First-principles data

formula, system, method, remark, result
Pca2_1 ZrO2 (001) slab in vacuum (6 cation layers), "polar axis c, with 1 × (O added as a peroxide) on each face per 27 Å² cell, faces named by its polarization as cut", r2SCAN+rVV10, "not checked against measurements; the film left that phase as it relaxed, and what it became depends on the search", expansion (+) or contraction (−) of the 1–2 cation layer spacing relative to bulk (numbering starts at the face the polarization points toward) 4.1 %; expansion (+) or contraction (−) of the 2–3 cation layer spacing relative to bulk (numbering starts at the face the polarization points toward) 4.4 %; expansion (+) or contraction (−) of the 3–4 cation layer spacing relative to bulk (numbering starts at the face the polarization points toward) 4.3 %; expansion (+) or contraction (−) of the 4–5 cation layer spacing relative to bulk (numbering starts at the face the polarization points toward) 4.5 %; expansion (+) or contraction (−) of the 5–6 cation layer spacing relative to bulk (numbering starts at the face the polarization points toward) 4.0 %
a free-standing (11-20) film of 10 cation layers cut from wurtzite (P63mc) AlN, "in-plane lattice relaxed, with areas as cut, bare", r2SCAN+rVV10, this method missed its lab check, "surface relaxation of the metal-layer spacing d_1,2 compared with the bulk crystal (first layer outermost, mean of both surfaces) -15.4 %; surface relaxation of the metal-layer spacing d_2,3 compared with the bulk crystal (first layer outermost, mean of both surfaces) 3.8 %; surface relaxation of the metal-layer spacing d_3,4 compared with the bulk crystal (first layer outermost, mean of both surfaces) -1.1 %; surface relaxation of the metal-layer spacing d_4,5 compared with the bulk crystal (first layer outermost, mean of both surfaces) 0.2 %; surface relaxation of the metal-layer spacing d_5,6 compared with the bulk crystal (first layer outermost, mean of both surfaces) -0.4 %"
Pca2_1 HfO2 (011) slab in vacuum (12 cation layers), "polar c axis, OH⁻ groups added to the positive face and H⁺ ions to the negative face, 1 of each per 37 Å² surface cell", r2SCAN+rVV10, not checked against measurements, expansion (+) or contraction (−) of the 1–2 cation layer spacing relative to bulk (numbering starts at the face the polarization points toward) -22.2 %; expansion (+) or contraction (−) of the 2–3 cation layer spacing relative to bulk (numbering starts at the face the polarization points toward) 10.7 %; expansion (+) or contraction (−) of the 3–4 cation layer spacing relative to bulk (numbering starts at the face the polarization points toward) -2.9 %; expansion (+) or contraction (−) of the 4–5 cation layer spacing relative to bulk (numbering starts at the face the polarization points toward) 1.7 %; expansion (+) or contraction (−) of the 5–6 cation layer spacing relative to bulk (numbering starts at the face the polarization points toward) -0.9 %; expansion (+) or contraction (−) of the 6–7 cation layer spacing relative to bulk (numbering starts at the face the polarization points toward) 0.4 %
Pca2_1 Hf0.5Zr0.5O2 (111) slab in vacuum (5 cation layers), "c-axis polarization, plane-by-plane Hf/Zr alternation, 1×2 surface supercell, 1 extra O²⁻ on the positive surface and as many missing from the negative surface per 91 Å²", r2SCAN+rVV10, not checked against measurements, expansion (+) or contraction (−) of the 1–2 cation layer spacing relative to bulk (numbering starts at the face the polarization points toward) 1.7 %; expansion (+) or contraction (−) of the 2–3 cation layer spacing relative to bulk (numbering starts at the face the polarization points toward) -0.4 %; expansion (+) or contraction (−) of the 3–4 cation layer spacing relative to bulk (numbering starts at the face the polarization points toward) 0.0 %; expansion (+) or contraction (−) of the 4–5 cation layer spacing relative to bulk (numbering starts at the face the polarization points toward) 0.0 %
"a free-standing (0001) film of 8 cation layers cut from α (corundum, R-3c) Al2O3", "indexed on a 4.8 × 4.8 × 13.0 Å cell, at -2% biaxial strain, bare", r2SCAN+rVV10, this method missed its lab check, "surface relaxation of the metal-layer spacing d_1,2 compared with the bulk crystal (first layer outermost, mean of both surfaces) -19.4 %; surface relaxation of the metal-layer spacing d_2,3 compared with the bulk crystal (first layer outermost, mean of both surfaces) 3.0 %; surface relaxation of the metal-layer spacing d_3,4 compared with the bulk crystal (first layer outermost, mean of both surfaces) 0.3 %; surface relaxation of the metal-layer spacing d_4,5 compared with the bulk crystal (first layer outermost, mean of both surfaces) -0.3 %"